At the r2SCAN+rVV10 shifted to the HSE06 gap level, C28H26N4O4 (P-1) shows a RI (long-wavelength limit) of 1.81, an ε_inf of 3.26, a real part of the complex refractive index at 589 nm of 1.89, a static electronic birefringence of 0.465, a birefringence value (Δn) at λ = 589 nm of 0.609 and an energy at which direct absorption first reaches 1 per micrometre of 3.31 eV.

According to r2SCAN meta-GGA, MnCu6Ga2 (C2/m) has a mean atomic volume of 13 A^3/atom.

At the r2SCAN+rVV10 level, C10H10F2O4S2 (P-1) shows a C44 of 5.6 GPa, a C55 of 5.2 GPa, a C66 of 6.9 GPa, a C14 of -2.9 GPa, a C15 of 1.7 GPa and a C16 of -2.6 GPa.

At the r2SCAN+rVV10 level, La2YCoBi (P4/mmm) shows a real part of the dielectric function at 633 nm of 4.5 and an imaginary part of the relative permittivity at 633 nm of 17.